DFT results

Mo(110) + (2×1)-O(3-fold hollow) at θ = 1/2, full inhibitor layer of (dimethylamino)trimethylsilane (bound by SiMe3(NMe2) → SiC3H9* + C2H6N*), 1.1 molecules per nm² in a 1.82 nm² surface cell by r2SCAN+rVV10 (remark: this method missed its lab check on layers' densities and losses; sensitive to the site) → mean ΔE$_r$ per molecule -2.17 eV, reaction energy for refilling the vacancy left by the most weakly bound molecule -2.14 eV
Ru(0001) (clean surface), full inhibitor layer of isopropanol (bound by iPrOH → C3H7O* + ½ H2), 3.8 molecules per nm² in a 1.57 nm² surface cell by RPBE//r2SCAN+rVV10 (remark: r2SCAN+rVV10 missed its lab check on layers' densities and losses) → mean ΔE$_r$ per molecule 0.26 eV, reaction energy for refilling the vacancy left by the most weakly bound molecule 0.71 eV